DFT results

IrRh6Zn (P4/mmm) / r2SCAN / density of states within about 0.4 eV of the Fermi level 0.987 states/eV per atom
In$_{2}$Ga$_{2}$P$_{3}$As (No. 38), silicon replacing indium (Si$_\text{In}$), 1 of 8 replaced / PBEsol / substitution energy 0.82 eV